First-principles data

Calculations on a single Ru adatom at a B step (with a triangular microfacet) of Re(0001) with transition-state theory on PBEsol with r2SCAN+rVV10's prefactor (remark: the same calculation in r2SCAN+rVV10 missed its lab check on barriers) yield a jump rate per path over the step edge to the lower terrace at 25 °C of 0.011 s⁻¹, a jump rate per path over the step edge to the lower terrace at 100 °C of 9.3 s⁻¹, a jump rate per path over the step edge to the lower terrace at 250 °C of 19000 s⁻¹ and a jump rate per path over the step edge to the lower terrace at 400 °C of 1.3e+06 s⁻¹.
With transition-state theory on r2SCAN+rVV10, we obtain for an isolated Al adatom at the A-type step (square microfacet) of Ir(111) (remark: this method missed its lab check on barriers) a jump rate per path over the step edge to the lower terrace at 25 °C of 8.1e+08 s⁻¹, a jump rate per path over the step edge to the lower terrace at 100 °C of 4.6e+09 s⁻¹, a jump rate per path over the step edge to the lower terrace at 250 °C of 3.3e+10 s⁻¹ and a jump rate per path over the step edge to the lower terrace at 400 °C of 1e+11 s⁻¹.
With transition-state theory on RPBE with PBEsol's prefactor, we obtain for an isolated Au atom adsorbed at the B-type ledge of Zr(0001) (triangular microfacet geometry) (remark: the same calculation in r2SCAN+rVV10 missed its lab check on barriers; the program warned about an electronic state; the slab's magnetism may be an artefact) a jump rate per path over the step edge to the lower terrace at 25 °C of 3500 s⁻¹, a jump rate per path over the step edge to the lower terrace at 100 °C of 190000 s⁻¹, a jump rate per path over the step edge to the lower terrace at 250 °C of 1.8e+07 s⁻¹ and a jump rate per path over the step edge to the lower terrace at 400 °C of 2.3e+08 s⁻¹.
With transition-state theory on r2SCAN+rVV10, we obtain for an isolated Pd adatom at the A-type step (square microfacet) of Os(0001) (remark: this method missed its lab check on barriers) a jump rate per path over the step edge to the lower terrace at 25 °C of 1800 s⁻¹, a jump rate per path over the step edge to the lower terrace at 100 °C of 120000 s⁻¹, a jump rate per path over the step edge to the lower terrace at 250 °C of 1.4e+07 s⁻¹ and a jump rate per path over the step edge to the lower terrace at 400 °C of 2e+08 s⁻¹.
With transition-state theory on PBEsol with r2SCAN+rVV10's prefactor, we obtain for an isolated Fe adatom at the A-type step (square microfacet) of Ag(111) (remark: the same calculation in r2SCAN+rVV10 missed its lab check on barriers) a jump rate per path over the step edge to the lower terrace at 25 °C of 63 s⁻¹, a jump rate per path over the step edge to the lower terrace at 100 °C of 8700 s⁻¹, a jump rate per path over the step edge to the lower terrace at 250 °C of 2.4e+06 s⁻¹ and a jump rate per path over the step edge to the lower terrace at 400 °C of 5.3e+07 s⁻¹.
Calculations on a single Mg atom adsorbed at a close-packed step of Au(100) with transition-state theory on RPBE with r2SCAN+rVV10's prefactor (remark: the same calculation in r2SCAN+rVV10 missed its lab check on barriers) yield a jump rate per path over the step edge to the lower terrace at 25 °C of 0.26 s⁻¹, a jump rate per path over the step edge to the lower terrace at 100 °C of 130 s⁻¹, a jump rate per path over the step edge to the lower terrace at 250 °C of 150000 s⁻¹ and a jump rate per path over the step edge to the lower terrace at 400 °C of 7.7e+06 s⁻¹.
Calculations on an isolated Al atom adsorbed at the B-type ledge of Pd(111) (triangular microfacet geometry) with transition-state theory on r2SCAN+rVV10 with PBEsol's prefactor (remark: this method missed its lab check on barriers; the adatom is metastable, as it's lower once it enters or rearranges the surface; the slab's magnetism may be an artefact) yield a jump rate per path over the step edge to the lower terrace at 25 °C of 140 s⁻¹, a jump rate per path over the step edge to the lower terrace at 100 °C of 18000 s⁻¹, a jump rate per path over the step edge to the lower terrace at 250 °C of 4.6e+06 s⁻¹ and a jump rate per path over the step edge to the lower terrace at 400 °C of 1e+08 s⁻¹.
Calculations on an isolated Hf atom adsorbed at the B-type ledge of Pt(111) (triangular microfacet geometry) with transition-state theory on r2SCAN+rVV10 with PBEsol's prefactor (remark: this method missed its lab check on barriers; the adatom is metastable, as it's lower once it enters or rearranges the surface; the slab's magnetism may be an artefact) yield a jump rate per path over the step edge to the lower terrace at 25 °C of 0.025 s⁻¹, a jump rate per path over the step edge to the lower terrace at 100 °C of 15 s⁻¹, a jump rate per path over the step edge to the lower terrace at 250 °C of 23000 s⁻¹ and a jump rate per path over the step edge to the lower terrace at 400 °C of 1.3e+06 s⁻¹.